Crystal  Symmetry  System  Method  Electron affinity [eV]
CdZnBr4  C2/m  sheet, 2 layers  PBE+D3(BJ)  3.93